[r2SCAN-D4//ωB97X-D3(BJ)] vapor-phase conversion of SiHCl3 and TiCl4 into SiCl4 and TiHCl3 by exchange of ligands (remark: not checked against measurements): enthalpy of reaction at 298 K = 97.6 kJ/mol
[HSE06-D3(BJ)//r2SCAN+rVV10] bare Si(100), with buckled dimers (p(2×2)), reaction ZrCl4 → ZrCl3* + Cl* (dissociative adsorption), 1.18 nm² cell (remark: not checked against measurements): adsorption energy prior to reaction (negative values indicate binding) = -1.90 eV, energy of reaction from isolated reactants to product = -1.98 eV, reaction energy (from the separated reactants to the product, at the best site found) = -2.56 eV
[r2SCAN ΔSCF on HSE06 geometries] monoclinic HfO2(001) on amorphous SiO2, mean line of the regular O atoms inside the amorphous SiO2 in a stack (remark: one small model of the interface; includes this model's interface dipole): core-level O 1s binding energy (from the valence band maximum of monoclinic HfO2, calibrated to one measured line) = 530.00 eV
[r2SCAN+rVV10] clean Mo(110), reaction Hhfac → C5HF6O2* + H* (by C-H scission; Hhfac = hexafluoroacetylacetone (enol)), 1.12 nm² cell: C–H separation at the saddle point for the bond that breaks = 1.42 Å, lower limit on the imaginary-mode wavenumber at the TS = 966 cm-1, ΔZPE‡ relative to the separated reactants = -0.22 eV
[RPBE] RhSi [Pnma], interstitial H (remark: not checked against measurements): formation energy relative to the most stable H site in the extreme Rh-rich limit, where a native defect has zero formation energy = 0.53 eV, formation energy relative to the most stable H site in the extreme Si-rich limit, where a native defect has zero formation energy = 0.00 eV, formation energy relative to the most stable H site, at the midpoint of the chemical potential range = 0.00 eV
[HSE06 on r2SCAN geometries] amorphous InGaZnO4 (cooled at 3 K/ps), Zn atom (bonded to 3 O and 1 H; to 4 O without the defect; 1.71 Å from the defect) at an O vacancy holding one H (charge +1; as H on metal; the missing O was bonded to 1 In, 1 Ga and 2 Zn; nearest metals Ga at 1.9 Å, Zn at 2.1 Å, Zn at 2.5 Å, In at 2.6 Å and Ga at 3.5 Å) (remark: such values missed their lab check; a learned potential made the glass): ⁶⁷Zn quadrupolar coupling constant C_Q = 13.4 MHz
[r2SCAN-D4//ωB97X-D3(BJ)] gas-phase dissociative electron attachment e⁻ + In(CH2Ph)Cl2 → InCl2 + CH2Ph⁻ (remark: not checked against measurements): 0 K thermochemical limit for the reaction = 1.08 eV
[RPBE] B-for-Si substitution at the CSL interface of tetragonal WSi2(110) and TiN(111) (N-terminated), one solute atom per 0.71 nm², matched at 4:9 surface cells, rotated by 0.2°, TiN strained by 1.2% and 0.4% (remark: the same calculation in r2SCAN missed its lab check; an idealized interface, with no sites tried inside the TiN): Rice-Wang embrittlement energy per solute atom, signed negative for embrittlers and positive for cohesion enhancers, solute ending up on the TiN fracture surface = 2.58 eV
[HSE06] α-quartz SiO2, F-P pair (FO–PSi), in its lowest form at each charge (remark: not checked against measurements): (2-/0) transition level above the valence band = 7.40 eV
[rev-vdW-DF2] pseudomorphic Pd/Pt(100) (remark: the same calculation in r2SCAN+rVV10 missed its lab check on wetting): differential formation energy per atom of monolayer 1, unstrained bulk metal reference (wetting if negative) = -0.19 eV, energy per atom to add ML 2, referenced to strain-free bulk metal = -0.01 eV, energy per atom to add ML 3, referenced to strain-free bulk metal = 0.01 eV, Δγ for the first monolayer, bulk-metal reference = -0.40 J/m^2, −E_ads per atom for the first monolayer, relative to free atoms (positive = bound) = 4.22 eV, first-monolayer subsurface energy relative to the surface overlayer, per atom (negative if burial is favoured) = 0.12 eV
[LDA] TiO2:Zr (rutile, 5 Zr_Ti in 8 f.u.), one quasi-random cell, stress-free, space group Imm2, the ideal rutile cell's axes a ≤ b (remark: not checked against measurements; undoped rutile TiO2 comes out much too soft; includes local shifts around the defects): mean polar displacement Δ_Ti along a = 0.100 Å, average polar shift of Ti in the b direction = 0.100 Å, average c-axis polar displacement of titanium atoms = 0.000 Å
[ωB97X-D3(BJ)] gaseous Co(CO)⁻, triplet, anion of: carbonylcobalt: zero-point vibrational energy (ZPVE) = 0.189 eV